First-principles data

According to r2SCAN+rVV10, the reaction O-H* + Hf(NMe2)4 → O-Hf(NMe2)3* + HNMe2 (Hf(NMe2)4 = tetrakis(dimethylamido)hafnium) at a full inhibitor layer of 1,2,4-triazole (bound by triazole + OH* → C2H2N3* + H2O; 4.2 per nm²), less one molecule per cell, on amorphous HfO2 with 6.7 OH/nm² (surface cell area 1.19 nm²) (remark: one patch of a glass that a learned potential made) has a q_Bader of the reacting Hf atom at the transition state of 2.48 e and a q_Bader of the reacting N atom at the transition state of -1.24 e.